Calculated properties

According to HSE, TaZnGaAl in I-4m2 has an electronic density of states near the Fermi level (within about 0.2 eV) of 0.247 states/eV per atom, an avg. Fermi velocity vF of 7.388 10⁵ m/s, a polycrystalline shear modulus in the Voigt-Reuss-Hill approximation of 90.93 GPa, a Hill Young's modulus EH of 222.4 GPa, an elastic stiffness c11 of 224.3 GPa and an elastic stiffness c12 of 130.6 GPa.
According to HSE, Ti2Au in I4/mmm has an electronic density of states near the Fermi level (within about 0.2 eV) of 0.285 states/eV per atom, an avg. Fermi velocity vF of 5.814 10⁵ m/s, a polycrystalline shear modulus in the Voigt-Reuss-Hill approximation of 68.10 GPa, a Hill Young's modulus EH of 177.7 GPa, an elastic stiffness c11 of 241.8 GPa and an elastic stiffness c12 of 77.52 GPa.
At the HSE12s level, CoGe2 in Pnnm (lattice fixed to that of IrGe2) shows an electronic density of states near the Fermi level (within about 0.2 eV) of 0.174 states/eV per atom and a largest atomic spin magnetic moment of 1.467 μB.
At the r2SCAN+SOC level, NbZr3C2N2 in Cmmm (lattice fixed to that of HfZr3C2N2) shows an electronic density of states near the Fermi level (within about 0.2 eV) of 0.321 states/eV per atom.
At the r²SCAN level, ZrTiAg in I4mm (uniaxial [100] strain of +1%) shows an electronic density of states near the Fermi level (within about 0.2 eV) of 0.573 states/eV per atom, an avg. Fermi velocity vF of 3.581 10⁵ m/s, a strain energy per atom of 0.610 meV atom⁻¹ and a longitudinal stress in uniaxial tension (+) or compression (−) of 1.049 GPa.
At the OFR2 level, Ga4NPAs2 in Amm2 shows an electronic density of states near the Fermi level (within about 0.2 eV) of 0.093 states/eV per atom.
According to mBEEF, Zr4AsO2S in P-6m2 has an electronic density of states near the Fermi level (within about 0.2 eV) of 0.647 states/eV per atom.
According to GGA-PBEsol, MgY3N in Pm-3m has an electronic density of states near the Fermi level (within about 0.2 eV) of 1.068 states/eV per atom, a polycrystalline shear modulus in the Voigt-Reuss-Hill approximation of 50.87 GPa, a Hill Young's modulus EH of 125.1 GPa, an elastic stiffness c11 of 137.4 GPa, an elastic stiffness c12 of 47.12 GPa and an elastic stiffness c44 of 55.12 GPa.
According to HSE, TiNi in P4/nmm has an electronic density of states near the Fermi level (within about 0.2 eV) of 0.763 states/eV per atom and an avg. Fermi velocity vF of 2.656 10⁵ m/s.
According to HSE, ScYIr4 in F-43m has an electronic density of states near the Fermi level (within about 0.2 eV) of 0.472 states/eV per atom.
According to WC, ZrCoZnIn in F-43m has an electronic density of states near the Fermi level (within about 0.2 eV) of 0.406 states/eV per atom and an avg. Fermi velocity vF of 1.881 10⁵ m/s.
At the LAK level, ε-Ag3Sn in Pmmn (+2% biaxial strain in the (001) plane) shows an electronic density of states near the Fermi level (within about 0.2 eV) of 0.236 states/eV per atom.
According to GGA-PBEsol, YbNi2Si2 in I4/mmm (-0.75% (100) biaxial strain) has an electronic density of states near the Fermi level (within about 0.2 eV) of 1.382 states/eV per atom, a strain energy per atom of 1.202 meV atom⁻¹ and an average of the two in-plane principal stresses (tension taken as positive) of -1.816 GPa.
At the LDA (VWN) level, MnNbPt2 in P4/mmm shows an electronic density of states near the Fermi level (within about 0.2 eV) of 0.389 states/eV per atom, an avg. Fermi velocity vF of 4.366 10⁵ m/s, a spin polarization near the Fermi level of -64.02 % and a largest atomic spin magnetic moment of 2.533 μB.
At the r2SCAN+SOC level, BaAl2Sn3 in P6/mmm (remark: doubtful) shows an electronic density of states near the Fermi level (within about 0.2 eV) of 0.451 states/eV per atom.
At the r2SCAN+rVV10 level, TiCu2 in P4/nmm shows an electronic density of states near the Fermi level (within about 0.2 eV) of 0.496 states/eV per atom.